| Compound | Symmetry | Theory | Cell volume per atom [Å3/atom] |
|---|---|---|---|
| PdHf4C3 | R-3m | DFT (r2SCAN) | 14 |
| SnAsTe3 | P21/m | r2SCAN+rVV10 | 31 |
| AuPd3Fe | C2/c | DFT (r2SCAN) | 15 |
| C18H14N2O4Zn | C2/c | r2SCAN+rVV10 | 10 |
| NpCs2I2Br4 | I4/mmm | r2SCAN+U | 42 |
| In7Ni3 | Im-3m | DFT (r2SCAN) | 19 |
| Bi2Cu2ThO4Te2 | I4/mmm | DFT (r2SCAN) | 18 |
| Cd3O6S | P-1 | DFT (r2SCAN) | 14 |
| GaIn4S6 | Cc | r2SCAN+rVV10 | 25 |
| CaBi2O3(TeO3) | R3 | DFT (r2SCAN) | 16 |
| PdSeS | P3m1 | r2SCAN+rVV10 | 19 |
| InK2Cl3 | Pmmn | r2SCAN+rVV10 | 30 |